Crystal & Symmetry & Case & Method & Remark & Result \\
\hline
Sc3GaO & - & (110) film, about 13 Å thick (on the ordered crystal's own axes), with In for the outermost Sc & HSE06 & - & density of states within about 0.2 eV of the Fermi level 0.356 states/eV per atom \\
intermetallic PtAuSn$_{4}$ & P4/mmm & (101) slab, 7.6 Å film & r2SCAN & doubtful & density of states within about 0.2 eV of the Fermi level 0.369 states/eV per atom \\
intermetallic RhCu$_{8}$ & I4/mmm & (110) slab, 16.1 Å film & r2SCAN & - & density of states within about 0.2 eV of the Fermi level 0.415 states/eV per atom \\
Cd4 Fe1 O1 Se4 & I$\bar{4}$ & (100) slab, 9.1 Å film & PBEsol & - & density of states within about 0.2 eV of the Fermi level 0.337 states/eV per atom; spin polarisation near the Fermi level -94.70 %; largest spin moment on one atom 3.182 μB \\
SrPdRuGe$_{2}$ (strontium palladium ruthenium germanide) & I$\bar{4}$m2 & (100) slab, 8.4 Å film & HSE06 & - & density of states within about 0.2 eV of the Fermi level 0.278 states/eV per atom \\
TiNiZnIn & F-43m & (110) surface, 8.7 Å film & r2SCAN & - & density of states within about 0.2 eV of the Fermi level 0.432 states/eV per atom \\
Zr$_{2}$Ta$_{3}$Si$_{4}$ (zirconium tantalum silicide) & P2$_{1}$/c & (010) slab, 3.4 Å film & r2SCAN & - & density of states within about 0.2 eV of the Fermi level 0.736 states/eV per atom \\
TaWO$_{4}$ (tantalum tungsten oxide) & Cm & - & HISS & - & density of states within about 0.2 eV of the Fermi level 0.125 states/eV per atom \\
intermetallic ScAuAg & - & slab cut parallel to the (100) plane, about 9 Å thick, with Pd for the outermost Ag & HISS+SOC & - & density of states within about 0.2 eV of the Fermi level 0.539 states/eV per atom \\
intermetallic Cr$_{8}$Ru & I4/mmm & (110) slab, 6.0 Å film & r2SCAN & doubtful: the cells may be in different spin or electronic states, so their differences needn't come from the stated change & density of states within about 0.2 eV of the Fermi level 0.700 states/eV per atom \\
intermetallic Ta$_{5}$Nb$_{3}$ & P4/mmm & (110) slab, 4.6 Å film & PBEsol & doubtful & density of states within about 0.2 eV of the Fermi level 1.247 states/eV per atom \\
MnNi3Ga2 & P-3m1 & (10-10) surface, 7.0 Å film & PBEsol & - & density of states within about 0.2 eV of the Fermi level 0.627 states/eV per atom; spin polarisation near the Fermi level -15.23 %; largest spin moment on one atom 3.331 μB \\
HfZr$_{2}$TiN$_{4}$ (hafnium zirconium titanium nitride) & P4mm & (110) slab, 6.7 Å film & optB88-vdW & doubtful & density of states within about 0.2 eV of the Fermi level 0.397 states/eV per atom \\
intermetallic CaMg$_{2}$Zn$_{9}$ & C2/m & (100) slab, 12.7 Å film & BEEF-vdW & - & density of states within about 0.2 eV of the Fermi level 0.325 states/eV per atom \\
intermetallic Y$_{3}$AuZn$_{2}$ & P$\bar{3}$m1 & (11$\bar{2}$0) slab, 12.5 Å film & vdW-DF3-opt2 & - & density of states within about 0.2 eV of the Fermi level 0.892 states/eV per atom \\
RuRh3 & Pm-3m & (111) surface, 8.7 Å film & PBEsol & doubtful & density of states within about 0.2 eV of the Fermi level 1.341 states/eV per atom \\